Ti2FeSi2 (Immm); PBEsol+DMFT; largest lasting moment of a d shell in the paramagnet: 0.337 μB; largest instantaneous moment of a d shell: 1.750 μB; mass enhancement of the quasiparticles: 1.319
Fe2PtNi3 (P4/mmm); PBEsol+DMFT; largest lasting moment of a d shell in the paramagnet: 2.339 μB; largest instantaneous moment of a d shell: 2.652 μB
Au3V (P6_3/mmc); PBEsol+DMFT; largest lasting moment of a d shell in the paramagnet: 3.934 μB; largest instantaneous moment of a d shell: 4.071 μB
Al5Pt3Ti (Imm2); PBEsol+DMFT; largest lasting moment of a d shell in the paramagnet: 0.204 μB; largest instantaneous moment of a d shell: 1.587 μB; mass enhancement of the quasiparticles: 1.086
La2Ni2SnSiAs2 (P4mm), -1% biaxial strain in the (001) plane; PBEsol+DMFT; largest lasting moment of a d shell in the paramagnet: 0.070 μB; largest instantaneous moment of a d shell: 0.977 μB; mass enhancement of the quasiparticles: 1.160
PtMoSe2Te2 (P-3m1); PBEsol+DMFT; largest lasting moment of a d shell in the paramagnet: 0.222 μB; largest instantaneous moment of a d shell: 1.875 μB; mass enhancement of the quasiparticles: 1.185
CoFe3N4 (Amm2); PBEsol+DMFT; largest lasting moment of a d shell in the paramagnet: 0.291 μB; largest instantaneous moment of a d shell: 1.855 μB; mass enhancement of the quasiparticles: 1.413
V2CSb (P6_3/mmc), +1.5% biaxial strain in the (0001) plane; PBEsol+DMFT; largest lasting moment of a d shell in the paramagnet: 0.263 μB; largest instantaneous moment of a d shell: 1.832 μB; mass enhancement of the quasiparticles: 1.272
CrP2Se6 (R3), +3% biaxial strain in the (0001) plane, other dimensions held; PBEsol+DMFT; largest lasting moment of a d shell in the paramagnet: 2.818 μB; largest instantaneous moment of a d shell: 3.171 μB
Mn (Fm-3m), at 10 GPa; PBEsol+DMFT; largest lasting moment of a d shell in the paramagnet: 0.433 μB; largest instantaneous moment of a d shell: 2.040 μB; mass enhancement of the quasiparticles: 1.599
IrCr5 (P4/mmm); PBEsol+DMFT; largest lasting moment of a d shell in the paramagnet: 0.985 μB; largest instantaneous moment of a d shell: 2.304 μB; mass enhancement of the quasiparticles: 1.681
Cr3Sr2O3S2 (Pbam); PBEsol+DMFT; largest lasting moment of a d shell in the paramagnet: 3.831 μB; largest instantaneous moment of a d shell: 3.903 μB
V4ZnC2As (P-6m2), +1.5% uniaxial strain along [11-20]; PBEsol+DMFT; largest lasting moment of a d shell in the paramagnet: 0.153 μB; largest instantaneous moment of a d shell: 1.815 μB; mass enhancement of the quasiparticles: 1.223
Pt3Mo (R-3m); PBEsol+DMFT; largest lasting moment of a d shell in the paramagnet: 0.112 μB; largest instantaneous moment of a d shell: 1.771 μB; mass enhancement of the quasiparticles: 1.054
Cu3CoPt4O8 (R-3m); PBEsol+DMFT; largest lasting moment of a d shell in the paramagnet: 0.665 μB; largest instantaneous moment of a d shell: 1.171 μB; mass enhancement of the quasiparticles: 2.135
Co4Fe3Si2 (P-3m1); PBEsol+DMFT; largest lasting moment of a d shell in the paramagnet: 2.457 μB; largest instantaneous moment of a d shell: 2.681 μB